Computed values

Formula & Symmetry & System & Functional & Remark & Result \\
\hline
clean Pd(111) & - & reaction SiMe3(NMe2) → SiMe3* + NMe2* (dissociative adsorption), slab model with a 1.05 nm² lateral cell & rev-vdW-DF2//r2SCAN+rVV10 & not checked against measurements; its electronic state is in doubt & adsorption energy before reaction (negative if bound) -1.17 eV; reaction energy (from the separated reactants to the product) -0.65 eV; reaction energy (from the separated reactants to the product, at the best site found) -1.19 eV \\
V_O defect in the interface region of a-HfO₂ on a-InGaZn₄O₇ & - & 6.6 Å into the amorphous InGaZn4O7 from interface 2, total charge +2, reaction: H in the O vacancy + H on a nearby anion → the vacancy + H2 & HISS + transition-state theory with a kT/h prefactor & one path at one site in one model; not checked against measurements & log10 of the zero-point-corrected forward rate per second (at 125 °C) -8.7; log10 of the zero-point-corrected forward rate per second (at 400 °C) 0.4; log10 of the zero-point-corrected reverse rate per second (at 125 °C) 1.8; log10 of the zero-point-corrected reverse rate per second (at 400 °C) 6.6 \\
clean W(110) & - & Al atom (in C2H6Al; bonded to 2 C, and to 4 W of the surface) of reacted AlMe2Cl (split into C2H6Al (on W) and Cl (on W)), areal coverage of 0.88 per square nanometer & r2SCAN on r2SCAN+rVV10 geometries & other products may be lower & Bader charge of Al (ground state) 1.80 e; Bader charge of Al (with the core hole, counting its charge) 0.86 e; adsorbate's gain of Bader electrons with the core hole (which overstates the charge transfer) 1.66 \\
monolayer puckered SnS (free-standing) containing N_S & - & - & rev-vdW-DF2 & a lower bound, as the guest's own compounds aren't counted; not checked against measurements & formation energy when neutral (Sn-rich, with N from N2 gas) 1.76 eV; formation energy when neutral (S-rich, with N from N2 gas) 2.60 eV \\
HfO₂/SiO₂/Si₀.₅Ge₀.₅(001) (channel strained to Si) & - & Ge atom (bonded to 2 Si at 2.37 to 2.38 Å and 2 Ge at 2.40 to 2.41 Å; 7.4 Å into the Si0.5Ge0.5 from the Si0.5Ge0.5/SiO2 interface at the channel's upper face) in a stack & HSE06 ΔSCF & atoms' shifts narrowly missed their lab check; one small model of the interface; the alloy is an ordered stand-in & core-level Ge 2p binding-energy shift (relative to the mean line inside the Si0.5Ge0.5) -0.04 eV \\
substitutional defect Cd_Sn in an unsupported 1T-SnSe₂ sheet one monolayer thick & - & - & rev-vdW-DF2 & not checked against measurements & formation energy when neutral (from hcp Cd and α-Sn) 1.21 eV \\
amorphous phase of Al₂O₃ & - & one Kr atom, diffusion bottleneck in a single cell, its center 1.73 Å from the closest atom of the guest-free glass, closest contact d(Kr–O) = 2.57 Å & r2SCAN+rVV10 & not checked against measurements; a learned potential made the glass; bonds of the glass change; the gas only turns or shifts at the saddle; one of the path's saddles is unconfirmed, so the barrier may be too low; a lower path may be missing & barrier to permeation (highest point of the easiest path through the glass, relative to the free gas) 7.01 eV; barrier to diffusion (highest point of the easiest path through the glass, relative to the lowest site) 4.66 eV; zero-point correction to the barrier to permeation 0.02 eV \\
unsupported 8-cation-layer (101) slab cleaved from ferroelectric o-ZrO₂ (Pca21) & - & polar axis [001], HCl-covered surfaces (3 HCl/37 Å² each) & r2SCAN+rVV10 & not checked against measurements; it may have no barrier to the lower form; only metastable & mean bond length of Cl bound to 1 cation (at the polarization's positive face) 2.41 Å; mean Bader charge of Cl bound to 1 cation (at the polarization's positive face) -0.62 e; mean bond length of Cl bound to 3 cations (at the polarization's positive face) 2.76 Å; mean Bader charge of Cl bound to 3 cations (at the polarization's positive face) -0.69 e; mean bond length of O bound to 3 cations (at the polarization's positive face) 2.14 Å; mean Bader charge of O bound to 3 cations (at the polarization's positive face) -1.30 e \\
restructured amorphous InGaZnO₄ surface bearing OH groups following uptake of 1.7 HCl per nm² & - & periodic surface cell, 1.16 nm² in area & r2SCAN+rVV10 & a rebuilt layer, which a real surface needn't reach; one patch of a glass that a learned potential made & number of broken back bonds in the cell 4 \\
amorphous HfO₂ with 6.7×10¹⁴ OH/cm² & - & bis(cyclopentadienyl)dimethylhafnium adsorbed on a full inhibitor layer of aniline (bound by aniline + OH* → C6H6N* + H2O; 4.2 per nm²), 1.19 nm² of surface per supercell & optB88-vdW//r2SCAN+rVV10 & not checked against measurements; one patch of a glass that a learned potential made & molecular adsorption energy (negative if bound) -0.85 eV \\
amorphous In-Ga-Zn-O (In:Ga:Zn = 4:2:3) & - & O atom (bonded to 2 In and 1 Zn; 3.39 Å from the defect) at interstitial H (charge -1; as H on metal; nearest metals In at 2.0 Å, In at 2.0 Å, In at 2.3 Å, Zn at 3.0 Å and Zn at 3.0 Å) & LAK on r2SCAN geometries & such values missed their lab check; a learned potential made the glass; usually not the lowest form at this charge; includes a lasting rearrangement of the glass & quadrupole coupling C_Q of ¹⁷O 5.37 MHz \\
reactant complex of the gas-phase abstraction Rh(MeCp)(chd) + H → Rh(cyclo[C(CH2)CHCHCHCH])(chd) + H2 & - & doublet; chd: 1,3-cyclohexadiene & PW6B95-D3(BJ)//ωB97X-D3(BJ) & not checked against measurements & enthalpy at 298 K relative to the separated reactants -105.5 kJ/mol \\
Al(Hf) substitutional point defect at the 180° domain wall with (100) wall plane in FE orthorhombic Pca2_1 Hf₀.₅Zr₀.₅O₂ & - & with the tetragonal pattern reversed and the polar layers in register, cations ordered in planes that alternate along c, charge -1, defect at (0, 0, 0) of the non-polar parent's cell, one defect per 51 Å² of wall & PBEsol on r2SCAN+rVV10 geometries & not checked against measurements; uncorrected for its images' field, which can attract the wall & size of its energy difference between the two domains 0.001 eV \\
(111) surface of silicon with every outermost atom terminated by a single hydrogen atom & - & etch step (*Si)SiBr3 + HCl(g) → *SiH + SiBr3Cl(g) (HCl breaking the last Si-Si back bond), simulation box with 1.15 nm² in-plane area & HSE06-D3(BJ)//r2SCAN+rVV10 & not checked against measurements & adsorption energy before reaction (negative if bound) -0.25 eV; reaction energy (from the separated reactants to the separated products) -0.05 eV; reaction energy (from the separated reactants to the adsorbed products, before desorption) -0.40 eV; desorption energy of the gaseous product 0.35 eV \\
4H-silicon carbide & - & P substituting for Si paired with a C interstitial, 4H structure, net charge 0, Cs-symmetric geometry & r²SCAN & - & bond length C-C (at the defect) 1.403 Å; bond length P-C (the shortest at the defect) 1.663 Å; net spin moment 1 μB \\
amorphous In-Ga-Zn oxide (In:Ga:Zn = 1:3:2) & - & O atom (neighbours Ga at 1.83 Å (which has 5 O), Ga at 1.83 Å (3 O), Zn at 1.90 Å (4 O); 2.94 Å from the defect) at an O vacancy (charge +1; the missing O was bonded to 3 Ga; nearest metals Ga at 1.7 Å, Ga at 1.8 Å, Ga at 1.9 Å, Zn at 3.5 Å and Zn at 3.5 Å) & r²SCAN & not checked against measurements; a learned potential made the glass; this form is never the stable one in HSE06 & isotropic ¹⁷O hyperfine coupling -49.9 MHz; principal ¹⁷O hyperfine value (smallest in size) -39.4 MHz; principal ¹⁷O hyperfine value (middle in size) -39.7 MHz; principal ¹⁷O hyperfine value (largest in size) -70.7 MHz \\
polar orthorhombic Pca2₁ HfO₂ with La on an Hf site paired with a vacant O site at the 180° domain wall on (010) & - & Pbca-type wall reversing the tetragonal pattern but keeping polar-layer registry, q = +1 complex involving a 3-coordinate O site, at (0, 0, 0) and (-0.25, -0.25, -0.25) in the paraelectric parent cell, one per 53 Å² of wall & r2SCAN+rVV10 & the defect changes its form as the wall passes & shortest bond of La (at its best place at the wall) 2.31 Å; Bader charge of La (at its best place at the wall) 2.15 e; shortest bond of La (in its preferred domain) 2.32 Å; Bader charge of La (in its preferred domain) 2.15 e \\
CoSi₂ (cobalt disilicide) & Fm3̄m & γ-line for a rigid shift of 1/2[110] on the (001) plane, interplanar spacing 1.33 Å at the slip plane & r²SCAN & - & slip vector length 3.759 Å \\
the gas-phase ion-pair formation e⁻ + RuI(CO)2 → RuI(CO)⁻ + CO⁺ + e⁻ & - & - & PBE0-D3(BJ)//ωB97X-D3(BJ) & not checked against measurements & thermochemical threshold energy at 0 K 13.65 eV \\
free-standing rutile (P42/mnm) SnO₂(100) slab with 2 cation layers & - & before adsorption & one-shot HSE06 on r2SCAN+rVV10 orbitals and geometries & not checked against measurements; a one-shot gap may be too wide; the k-mesh can miss a band edge & electron affinity (from the bulk band edge, mean of both faces) 6.20 eV \\
aqueous GaF₂(H₂O)-OGa(OH)₂(H₂O) + OH⁻ reaction (Ga–O cleavage, Ga₂O₃ cluster model) & - & extra explicit H2O: 3, etchant: 1 mol/L, reaction type: hydrolysis & LC-ωPBE-D3(BJ)/SMD//B3LYP-D4 & this method missed its lab check; includes the metal's uptake of water; the metal may hold too few waters; forms with a further bridge, which can be much lower, were left out & Gibbs energy of the reactant complex relative to the separated reactants (25 °C) -62.2 kJ/mol; Gibbs energy of the transition state relative to the separated reactants (Ga-O breaks, 25 °C) -33.3 kJ/mol; Gibbs energy of the product complex relative to the separated reactants (25 °C) -45.8 kJ/mol \\
WSi₂ (tungsten disilicide) & I4/mmm & vacancy-mediated migration of Au, on the W sublattice, in a pair with one W vacancy & RPBE on r2SCAN geometries & not checked against measurements; an upper bound; activation energies built on it missed their lab check & migration barrier (within the (001) plane) 6.40 eV; upper bound on the migration barrier (in all three dimensions) 7.40 eV; top of the highest hop in which the guest moves (above the lowest guest-vacancy pair) 2.00 eV \\
bare Pnma-NiSi(010) (shortest cell edge along b) & - & surface Si atom (bonded to 4 Ni and Si, and to O of the adsorbate; level with the adsorbate-free surface's top heavy atom) beside intact adsorbed WOCl4, areal coverage of 0.89 per square nanometer & r2SCAN ΔSCF on r2SCAN+rVV10 geometries & its lab check passed, but had no case like this; the thin slab distorts; the surface is metastable, as it has a lower form; at best metastable, as a reacted form is lower & core-level Si 2p3/2 binding energy (from the Fermi level, calibrated to one measured line) 99.89 eV; core-level Si 2p3/2 binding-energy shift (relative to the substrate's own line) 0.32 eV; initial-state part of the Si 2p3/2 shift (relative to the substrate's own line) 0.08 eV; final-state (screening) part of the Si 2p3/2 shift (relative to the substrate's own line) 0.24 eV \\
the aqueous cleavage of the Si-O bond of SiH2(SiH3)-OH (a cluster model of silicon) by HF with H3O⁺ & - & 3 further explicit waters, etchant at 1 mol/L, its parts already together, associative path & ωB97M-V/SMD//B3LYP-D4 & this method missed its lab check; the change with temperature is unreliable & Gibbs energy barrier at 80 °C (largest rise from the reactants or any minimum reached first) 55.5 kJ/mol; log10 of the Eyring rate per bond in s⁻¹ (80 °C, 1 mol/L of preassociated etchant) 4.7 \\